Calculated properties

Compound & Symmetry & Case & Functional & Remark & Result \\
\hline
FePd₂Cu & P4/mmm & - & r2SCAN & - & net magnetization 0.0 μB per atom \\
HgCl₂ & Pnnm & (021) face & r2SCAN & - & surface energy 0.1 J/m^2 \\
zinc-blende GeSi & F-43m & temperature: 300 & Boltzmann equation in PBEsol & - & directionally averaged lattice thermal conductivity κl at 300 K from the phonon BTE with PBEsol force constants 113.89 W/m-K; smallest principal value of the PBEsol BTE lattice thermal conductivity tensor at 300 K 113.89 W/m-K; lattice thermal conductivity anisotropy κ_max/κ_min at 300 K (PBEsol, BTE) 1.00; average phonon linewidth-to-frequency ratio at 300 K from the Boltzmann transport equation with PBEsol 0.18 %; fraction of lattice thermal conductivity due to wave-like tunneling at 300 K from the Boltzmann transport equation with PBEsol 0.24 % \\
Cs₄Fe₃AuAl₃H₁₈ & P1̄ & (140) face, treated as non-magnetic & r²SCAN+rVV10 & - & surface energy 0.2 J/m^2 \\
Bi₂MoO₆ & Pca2₁ & - & r2SCAN & - & G 46 GPa; Young's modulus (Y) 103 GPa \\
Mg₂GeS₄ & Cmcm & - & r2SCAN & - & G 11 GPa; Young's modulus (Y) 30 GPa \\
CuPSe & Pnma & - & r2SCAN & - & V/N 19 Å³/atom \\
Cd₃Sn & Pm3̄m & - & G0W0 from r²SCAN & - & τe at 2 eV (G₀W₀) 13.8 fs; G0W0 electron inelastic mean free path at 2 eV 19.9 nm; G0W0 electron inelastic mean free path at 5 eV 3.7 nm; G0W0 quasiparticle lifetime of holes 2 eV below the Fermi level 9.5 fs; hot-hole inelastic mean free path λh at 2 eV from one-shot GW 12.6 nm \\
Be3N2 & P63/mmc & carriers: electrons & PBEsol, with HSE06's band energies & - & percentage of n-type resistivity due to acoustic-phonon scattering, rounded to the nearest 5% 5 %; conduction-band density-of-states mass from the HSE06 band structure 0.74 m0 \\
ScTe & P6̄m2 & - & r²SCAN+rVV10 & - & plasma energy along the a direction 2.21 eV; plasma frequency along the b axis 2.21 eV; plasma frequency for light polarized along c 2.44 eV; plasma frequency maximized over polarization directions 2.44 eV \\
Fe₃CoSi₄ & P3 & - & PBEsol & - & B0 237 GPa \\
Sr₃Bi₂O & Cmcm & - & Boltzmann transport at a constant relaxation time (r²SCAN's bands fitted to HSE06's, with spin-orbit coupling) & - & Seebeck coefficient α (no doping, 300 K) 2 μV K⁻¹; n-type conductivity mass at 300 K and a doping level of 10²⁰ cm⁻³ 0.79 m0; S (n-type, 10²⁰ cm⁻³, 300 K, constant τ) 3 μV K⁻¹; inertial (conductivity) effective mass at 300 K with 10²⁰ holes/cm³ 0.81 m0; constant-relaxation-time thermoelectric power for 10²⁰ holes/cm³ at 300 K 2 μV K⁻¹; p-type Fermi surface complexity factor Nv*K* at 10²⁰ cm⁻³ and 300 K 1.0 \\
SrN₄ & I4/mmm & - & r2SCAN & the magnetic order is undecided & largest local moment 0.04 Bohr magnetons; μ_0M_s 0.08 T; magnitude of the spin polarisation of the Fermi-level density of states 0.00 %; FM stabilisation energy against the most favourable competing order 0.4 meV per magnetic atom \\
LiAuSb & P63/mmc & - & PBEsol & - & mass density 9.20 g cm⁻³; energy relative to competing phases 98 meV atom⁻¹; DOS(EF) 0.30 per eV per atom \\
SrAl2GeO6 & P21/c & - & HSE06 & - & calculated energy gap 5.6 eV \\
BPH4 & Amm2 & - & HSE06 & - & calculated energy gap 5.9 eV \\
beta-BeO & - & (100) face & r2SCAN & - & IP 7.2 eV \\
GaSn2Bi & I-42d & - & Boltzmann transport at a constant relaxation time (r²SCAN's bands fitted to HSE06's, with spin-orbit coupling) & - & p-type Fermi surface complexity factor Nv*K* at 10²⁰ cm⁻³ and 300 K 1.3 \\
Ta5CN4 & P-6m2 & - & r2SCAN & - & mass density 14.82 g cm⁻³; energy relative to competing phases 88 meV atom⁻¹; energy of cohesion 7.79 eV/atom; DOS(EF) 0.23 per eV per atom \\
Pd₅TlTe₂ & I4/mmm & - & r2SCAN & - & ρ(300 K) for 8 nm × 8 nm wire from r2SCAN 47.6 uOhm cm \\
SrMgSn2O6 & R3 & - & r2SCAN & - & formation energy -2.3 eV/atom \\
SrPbCu₄O₄ & P2₁/c & - & r²SCANh & - & calculated energy gap 2.2 eV \\
Ag₂GaBO₄ & I4̄ & - & AMSET without the carriers' screening of phonons (r²SCAN's bands fitted to HSE06's, with spin-orbit coupling) & - & relative contribution of polar optical phonons to hole scattering in the pure crystal at 600 K 88 %; best-to-worst-axis S²σ ratio at 600 K from AMSET, at the hole concentration that maximises the best-axis S²σ 1.8; p-type PF_max (AMSET, best axis, 600 K) 3.0 μW/(cm K²); hole conductivity σp from AMSET (10¹⁹ holes/cm³, 600 K) 1 S/cm; hole mobility at p = 10¹⁹ cm⁻³ and 600 K (AMSET) 0.0 cm² V⁻¹ s⁻¹ \\
Li₆ScGaN₄ & I2₁3 & (100) face & r2SCAN & perhaps lowered by a distortion & surface energy 1.8 J/m^2 \\